Simulation summary

| compound | space group | case | functional | ∫(ρ↑ − ρ↓) dV over the atom's Voronoi cell [electrons] |
|---|---|---|---|---|
| ordered Hf₀.₅Zr₀.₅O₂ | Pc | zirconium-site yttrium next to a vacancy on the oxygen sublattice, polar orthorhombic phase, Hf and Zr in alternate (001) planes, charge +2, spin 1/2, on the O site with 1 Hf and 2 Zr at a mean 2.11 Å, about C1 symmetry, nucleus: Hf with 7 O at 2.05 to 2.22 Å, 2.14 Å from the atom with the most spin | r2SCAN on HSE06 geometries | -0.017 |